Computed values

1. aqueous [TeO2(OH)4]²⁻ + 2 H⁺ + 2 e⁻ → [TeO3]²⁻ + 3 H2O: ωB97M-V/C-PCM//B3LYP-D4 with no outer waters (remark: the same calculation in ωB97M-V/SMD missed its lab check) standard reduction potential vs. SHE 0.83 V
2. anatase TiO2 (I41/amd), Fe on Ti's site, net spin 3 μB at charge +1 and 4 μB at charge 0: r²SCAN (remark: the same atoms are lower as another defect; the host itself traps this carrier about as well; this method missed its lab check) donor level (0/1+) above Ev 0.91 eV, donor level (0/1+) below Ec 1.62 eV
3. reaction Ru(acac)2(CO)2* → Ru(CH3C(O)CC(CH3)O)(acac)(CO)2* + H* on Al-terminated RuAl(100) precovered with 11.2 H per nm², 1.61 nm² cell, acac: acetylacetonate: harmonic transition-state theory on r2SCAN+rVV10//rev-vdW-DF2 (remark: the same calculation in rev-vdW-DF2 missed its lab check on clean surfaces' barriers; the barrier may be far too high, as the path may not begin at the reactant's lowest pose; may be too fast, as any rise to the separated fragments isn't counted) log10(k1/s⁻¹), forward step, T = 200 °C -8.8, log10(k1/s⁻¹), forward step, T = 300 °C -5.0, log10(k1/s⁻¹), forward step, T = 400 °C -2.2
4. periclase (MgO), Pt-on-Mg substitution (Pt_Mg), charge 0, spin 1, about Oh symmetry, nucleus: Pt with 6 O at 2.23 Å, part of the defect and with the most spin: DD-PBE0 on HSE06 geometries (remark: transition-metal guests' couplings missed their lab check; much of the isotropic part may be the PAW potential's error; the orbital term is left out, and may be large) isotropic hyperfine interaction a_iso with platinum-195 -1620 MHz
5. decomposition of adsorbed Ni(CH3CH(CH2)NCHCHNCH(CH3)CH3) to an adsorbed Ni atom and adsorbed CH3CH(CH2)NCHCHNCH(CH3)CH3 on the Al-terminated (100) surface of NiAl: rev-vdW-DF2 (remark: this method puts whole depositions too far uphill) reaction energy at infinite separation of the adsorbed species -0.24 eV
6. ZrSiO4 (I41/amd), C on Si's site: DD-RSH-CAM (remark: this charge state isn't settled) dNN(C–O) at q = -2 1.39 Å, magnitude of the C displacement from its lattice site for defect charge -2 1.26 Å
7. hexagonal Pd2Si (P-62m), vacancy-assisted W migration, occupying the Pd lattice site, associated with a missing Pd atom: optB86b-vdW on r2SCAN geometries (remark: not checked against measurements) solute–vacancy binding enthalpy at 0 K (positive when the pair is bound) 0.23 eV
8. gas-phase conversion of Ga(C2H5)I2 to GaI3 via protonolysis by HI with release of C2H6: transition-state theory with Eckart tunneling on ωB97M-V//ωB97X-D3(BJ) (remark: this method missed its lab check on rates) log10 of the per-collision reaction probability at 100 °C in the high-pressure limit -11.8, log10 of the per-collision reaction probability at 200 °C in the high-pressure limit -10.3, log10 of the per-collision reaction probability at 300 °C in the high-pressure limit -9.3, log10 of the per-collision reaction probability at 400 °C in the high-pressure limit -8.6
9. fluorinated m-HfO2(-111) (18.3 F nm⁻²) after 4.6 nm⁻² O → 2 F exchanges, one impact of a neutral 25 eV Ar atom, at normal incidence, lateral offsets 0.85 Å from F (2.1 Å down from the top) and 1.61 Å from Hf (2.9 Å down from the top), surface at 0 K, at F_max on the projectile: PBEsol on r2SCAN geometries (remark: not checked against measurements; one trajectory, not a mean) potential energy relative to the slab at rest and the projectile at infinity 6.79 eV
10. zinc-blende InSb (F-43m), Pt in an interstitial position (Pt_i), μi = μi(pure element) for every species: HSE06 (remark: an unsure finite-size correction; a lower state may be missing; a hybrid suits this metal reservoir poorly; not checked against measurements) midgap formation energy 0.71 eV, energetically most favorable charge state, Fermi level halfway between VBM and CBM 0.00 e, formation energy (charge 0, Fermi level at VBM) 0.71 eV
11. aqueous [Ge(C6H4NO2)(OH)3(H2O)], octahedral, singlet, ligand bound by 1 carboxyl O and 1 ring N; ligand, in any protonation state: picolinate: B3LYP-D4/C-PCM with 12 explicit outer waters avg. d(Ge–O_carboxyl) 1.978 Å, average Ge–N bond distance to the ligand ring 2.057 Å, average Ge–OH bond length 1.845 Å, average Ge–OH₂ bond length 2.037 Å, number of H-bonds donated by the solute to the outer waters 3, number of hydrogen bonds donated to the solute by outer-shell water molecules 5
12. otherwise hydrogen-saturated 2×1 silicon (001) surface, band of the Ge-Si stretch of SiH3 bonded to Ge (one mode per cell) at the reacting site after the step SiH3Cl(g) → SiH3* + Cl* (at neighbouring atoms of two dimers in one row (bare Ge and bare Ge)), computational cell 2.4 nm² in area: PBEsol (remark: not checked against measurements; the product may have lower forms) out-of-plane IR intensity per cell 0.0 km/mol
13. amorphous 2:1:1 indium-gallium-zinc oxide, O vacancy holding one H (charge -1; with two electrons trapped on metals): r²SCAN (remark: not checked against measurements; a learned potential made the glass; with the core hole its sign may differ; most sites may ionize in a larger cell; some sites aren't minima in HSE06; some sites include a lasting rearrangement of the glass; most sites are probably less stable than at charge +1) site-to-site 1σ variation in the initial-state O 1s CLS for 34 sites, each an average over O within 4 Å of the defect, relative to the same atoms without the defect 0.09 eV
14. zinc-blende InP, Si-on-In substitution complexed with a P vacancy defect (Si_In–Vac_P), charge +1, spin 1/2, about Cs symmetry, nucleus: Si with 3 P at 2.28 Å, part of the defect and with the most spin: PBEsol on HSE06 geometries (remark: the isotropic part lacks core polarization) isotropic hyperfine constant a(²⁹Si) -436 MHz, anisotropic HF interaction constant b for ²⁹Si (defined by A∥ = a + 2b) -42.9 MHz
15. the gas-phase insertion VOCl3 + SiCl2 → VO(SiCl3)Cl2: transition-state theory with Eckart tunneling on r2SCAN-D4//ωB97X-D3(BJ) (remark: the same calculation in ωB97M-V missed its lab check on rates; part of the path wasn't followed, so the barrier may be higher; overstated, as the saddle lies below the reactants; may be far slower at low pressure) common logarithm of the high-pressure limiting rate coefficient in cm³ molecule⁻¹ s⁻¹ at 100 °C -14.0, common logarithm of the high-pressure limiting rate coefficient in cm³ molecule⁻¹ s⁻¹ at 200 °C -14.1, common logarithm of the high-pressure limiting rate coefficient in cm³ molecule⁻¹ s⁻¹ at 300 °C -14.2, common logarithm of the high-pressure limiting rate coefficient in cm³ molecule⁻¹ s⁻¹ at 400 °C -14.3
16. F-covered Ir(100) at a coverage of 10.2 F atoms/nm², starting from the clean surface, reaction F(g) → F(surface), periodic surface cell, 1.18 nm² in area: RPBE//r2SCAN+rVV10 (remark: r2SCAN+rVV10 missed its lab check) mean differential reaction energy over the range from zero to this coverage -3.16 eV
17. a-GaZnO (Ga:Zn = 1:5), Zn atom (with a share of the trapped electrons; neighbours O at 2.05, 2.08, 2.18 and 2.42 Å; nearest metal Zn at 2.65 Å; 1.62 Å from the defect) at an O vacancy with one H 2.4 Å away (charge -1; as H on metal; the missing O was bonded to 4 Zn; the metals nearest to the vacant site are Zn at 1.6 Å, Zn at 1.6 Å, Zn at 1.8 Å, Zn at 2.3 Å and Zn at 3.2 Å): HSE06 ΔSCF on r2SCAN geometries (remark: not checked against measurements; a learned potential made the glass; the structure isn't a minimum in HSE06; it may ionize in a larger cell; metals trap two of the electrons, and in HSE06 such forms are almost never as stable as charge +1; without the cell's charged background, about 0.2 eV higher per unit of positive charge) Zn 2p core-level shift (CLS) from the mean Zn binding energy in the pristine film -0.25 eV
18. PbZr0.5Ti0.5O3(001) thin-film capacitor (polar tetragonal P4mm phase) with Ir-terminated IrAl(001) electrodes at zero bias (short circuit), 17 cation planes thick, ending in (Zr,Ti)O2, ordered alloy, CsCl-type IrAl strained to fit the film, abrupt single-domain model: PBEsol on r2SCAN+rVV10 geometries (remark: the same calculation in HSE06 missed its lab check; the electrode is strained by up to 5.7%; sensitive to the k-mesh; carriers spilled into the film in r2SCAN+rVV10, so barriers and fields reflect a pinned band edge, not the interface) Φn (P pointing away from the interface) 0.93 eV, electron Schottky barrier height with polarization pointing toward the interface -0.26 eV, p-type SBH (polarization away from the interface) 1.49 eV, hole SBH at the interface on the head side of the polarization vector 2.67 eV
19. amorphous SiO2 slab bearing 4.1 OH per square nanometer of surface, band of the antisymmetric C-H stretch of CH3 bonded to Si (4 modes per cell) at the reacting site after the step O-H* + SiMe3(NEt2) → O-SiMe2(NEt2)* + CH4, computational cell 1.5 nm² in area: PBEsol (remark: not checked against measurements; one small patch, and a learned potential made the glass; the product may have lower forms; rough, from few k-points) IR intensity per cell summed over both in-plane directions 100 km/mol
20. excess Rh atom in non-crystalline As2Se3, defect charge 0, ensemble average over cells: PBEsol on r2SCAN geometries (remark: not checked against measurements; a learned potential made the glass; a lower path may be missing; the guest binds to a flaw of the glass in some cells) ΔE‡ for 10 Å migration from the lowest-energy site 1.67 eV
21. O interstitial in amorphous Ga-Zn-O (Ga:Zn = 1:2), mean across sites: HSE06 (remark: a learned potential made the glass; not checked against measurements; it may sooner change its charge at most sites; a lower hop is often missed) lowest single-hop barrier (charge 0, the O-O bond passes to another pair of O) 1.51 eV
22. Mo (Im-3m), ordered alloy with V on 1 of 16 Mo sites, neutral Mo15V cell of symmetry Pm-3m, in tension along [100], other stresses relaxed: RPBE (remark: not checked against measurements; earlier instabilities weren't tested; too small to tell from the k-mesh's error) change in ideal tensile strength relative to the pure host -1.1 %
23. CHCN(ads) → CH(ads) + CN(ads) on mixed-terminated (Co/Si) CoSi2(110): rev-vdW-DF2 (remark: the barrier may be too low, as DFT didn't follow the whole path) breaking C–C bond length in the transition state 2.38 Å, modulus of the imaginary harmonic frequency of the transition structure on a rigid slab 255 1/cm, transition-state net Bader charge of the adsorbate -2.83 e, ZPE difference between transition state and initial state -0.08 eV
24. wurtzite AlN, Ge-on-Al substitution complexed with a Li-on-Al substitution (Ge_Al–Li_Al), q = -1: r²SCAN (remark: such values missed their lab check, which had only other elements) initial-state Al 2p core-level binding energy shift relative to the pristine crystal, averaged over 2 atoms at 2.7 Å from the defect center (lower value of 2 inequivalent site types at that distance) -0.62 eV, initial-state Al 2p core-level binding energy shift relative to the pristine crystal, averaged over 2 atoms at 2.7 Å from the defect center (higher value of 2 inequivalent site types at that distance) -0.55 eV, initial-state Al 2p BE shift vs. the perfect crystal (avg. of 2 atoms, 3.4 Å from defect center) -0.81 eV, defect-induced change in the 2p binding energy of one aluminum atom 3.8 Å from the center of the defect (initial-state model, relative to the perfect crystal) -0.78 eV, initial-state Al 2p BE shift vs. the perfect crystal (avg. of 2 atoms, 4.1 Å from defect center) -0.82 eV, initial-state Al 2p BE shift vs. the perfect crystal (avg. of 2 atoms, 4.4 Å from defect center) -0.79 eV
25. the reaction HCOOH* → COOH* + H* on Ru(0001) precovered with 11.8 F per nm², 1.02 nm² cell: rev-vdW-DF2 (remark: this method missed its lab check on clean surfaces' barriers) energy barrier for the surface reaction from the adsorbed initial state 1.55 eV, activation energy of the reverse reaction from the separately adsorbed products 0.55 eV, ΔΔE_TS (covered − clean, each vs. gas phase) 0.82 eV
26. the gas-phase protolysis SiHCl2OH + H2O → SiCl2(OH)2 + H2: transition-state theory with Eckart tunneling on r2SCAN-D4//ωB97X-D3(BJ) (remark: the same calculation in ωB97M-V missed its lab check on rates) common logarithm of the high-pressure limiting rate coefficient in cm³ molecule⁻¹ s⁻¹ at 100 °C -30.0, common logarithm of the high-pressure limiting rate coefficient in cm³ molecule⁻¹ s⁻¹ at 200 °C -26.7, common logarithm of the high-pressure limiting rate coefficient in cm³ molecule⁻¹ s⁻¹ at 300 °C -24.5, common logarithm of the high-pressure limiting rate coefficient in cm³ molecule⁻¹ s⁻¹ at 400 °C -22.9
27. Ge(111), with one H on each top Ge atom, etch step F2(g) → F (on a further Ge) + F (on the site's own Ge), with the surface's Ge-Ge and Ge-Ge (the named bond) parted, and Ge-H formed (the first reaction of F2 near the Ge-Ge back bond of (*Ge)3GeH), 1.25 nm² cell: rev-vdW-DF2//r2SCAN+rVV10 (remark: not checked against measurements) ΔE (separated reactants → product) -4.23 eV
28. wurtzite Zn0.67Mg0.33O doped with 16.7% Sr on the cation sites, relaxed lattice parameters and positions (zero stress), one Zn24Mg16Sr8O48 SQS, no configurational averaging: r2SCAN+rVV10 (remark: this method missed its lab check) basal-plane high-frequency permittivity ε∞,11, 3 ∥ c 3.59, high-frequency dielectric constant parallel to the c axis 3.63
29. amorphous 1:1:4 indium-gallium-zinc oxide, O atom (bonded to 2 Ga and 1 Zn; 3.22 Å from the defect) at an O vacancy (charge +2; the missing O was bonded to 1 Ga and 2 Zn; nearest metals Zn at 2.1 Å, Zn at 2.3 Å, Ga at 2.9 Å, Zn at 3.1 Å and Zn at 3.2 Å): LAK on r2SCAN geometries (remark: such values missed their lab check; a learned potential made the glass) ¹⁷O quadrupole coupling constant (C_Q) 3.74 MHz
30. Si0.5Ge0.5(100)-(2×1):H with one H per dimer atom, surface Si atom (bonded to H, Si and Ge, and to C of the adsorbate; 0.1 Å above the adsorbate-free surface's top heavy atom) beside reacted ZnMe2 (split into CH3Zn (on Ge) and CH3 (on Si)), surface coverage 0.82 nm⁻²: PBEsol ΔSCF on r2SCAN+rVV10 geometries (remark: its lab check passed, but had no case like this; one random arrangement of the alloy; other products may be lower) Si 2p3/2 BE (vs. E_vac of the adsorbate-free surface, one-point calibration to experiment) 104.40 eV, Si 2p3/2 BE shift from the substrate signal 0.32 eV
31. 4H-SiC (P6_3mc), C antisite on the Si site complexed with a vanadium-on-Si substitution, 4H polytype, charge -1, spin 1, on the quasi-cubic site of Si and the quasi-cubic site of Si, about C1 symmetry, nucleus: Si with 4 C at 1.83 to 1.90 Å, 3.11 Å from the atom with the most spin: r2SCAN on HSE06 geometries (remark: the isotropic part lacks core polarization) isotropic hyperfine constant a(²⁹Si) -18.9 MHz, anisotropic HF interaction constant b for ²⁹Si (defined by A∥ = a + 2b) -0.89 MHz
32. InGaZnO4 in a low-density amorphous state at 5.24 g/cm³, O atom (neighbours Ga at 1.86 Å (which has 3 O), Zn at 1.99 Å (4 O), In at 2.09 Å (5 O); 2.78 Å from the defect) at an O vacancy (charge 0; the missing O was bonded to 2 Ga and 1 Zn; nearest metals Ga at 1.3 Å, Ga at 1.5 Å, Zn at 3.1 Å, Ga at 3.9 Å and In at 3.9 Å): LAK ΔSCF on r2SCAN geometries (remark: not checked against measurements; a learned potential made the glass) O 1s core-level shift (CLS) from the mean O binding energy in the pristine film -0.48 eV